Task: estimate the revPBE result for CdGeAs2 (Amm2, #38).
Answer: computed E_gap 0.00 eV
As measured, CdGeAs2 (I-42d) has a band gap of 0.53 eV (0 K).

Task: estimate the PBEsol result for ordered Sn0.25Ge0.5Si0.25O2 (Cmmm, #65).
Answer: heat of formation -1.99 eV atom⁻¹

Q: What does PET-MAD-S 1.6 (machine-learned potential) give for Zr3CN (R-3, #148) ([0001] axis strained uniaxially by +0.8%)?
A: The E(ε) − E(0) is 0.737 meV per atom and the longitudinal stress in uniaxial tension (+) or compression (−) is 2.022 GPa.

Q: What does PET-OMat-S (machine-learned potential) give for hexagonal GaN (initialized in the wurtzite phase) (remark: doubtful: it includes the strain energy of another functional's geometry)?
A: The heat of formation is -0.52 eV atom⁻¹.
Experimentally, it has a formation enthalpy of -37.7 kcal/mol (N2 equilibrium pressure).

Task: estimate the vdW-DF result for CdZrCSe (P3m1, #156) (remark: doubtful).
Answer: directional harmonic mean hole mass ⟨1/m_h*⟩⁻¹ 0.849 mₑ

Task: estimate the r2SCAN result for Sn2CSe6 (C222, #21) (pressure: 1.5 GPa) (remark: doubtful: so small a gap may close between the k-points).
Answer: computed E_gap 0.04 eV

Q: What does PBE give for ordered GaP0.2As0.8 (R3m, #160) (under biaxial strain of +2% in the (0001) plane, other dimensions fixed)?
A: The mean nearest-neighbor separation is 2.480 Å, the shortest P nearest-neighbour distance is 2.401 Å and the distance from P to its farthest first-shell neighbor is 2.484 Å.

Q: What does PBE+D4 give for vacancy-ordered layered perovskite Cs3Bi2Br9 ([1-100] axis strained uniaxially by +1.5%)?
A: The directional harmonic mean hole mass ⟨1/m_h*⟩⁻¹ is 1.181 mₑ.

Q: What does MACE-MPA-0 (machine-learned potential) give for HfGeO4 (P-421m, #113) (under biaxial strain of +2.4% in the (001) plane, other dimensions fixed)?
A: The E(ε) − E(0) is 14.38 meV per atom and the direction-averaged in-plane stress σ_ip (positive for tension) is 8.062 GPa.

Q: What does LDA give for V4WCN4 (P3m1, #156)?
A: The heat of formation is -1.17 eV atom⁻¹.

Task: estimate the PBE+D4 result for BAlAsBi (P3m1, #156).
Answer: lowest q = 0 optical phonon frequency ν_opt (minus sign if imaginary) 57.40 cm^-1

Q: What does PBEsol give for wurtzite MgSe (sheared by +3.6% between the [0001] and [11-20] axes)?
A: The conduction-band effective mass is 0.19 mₑ.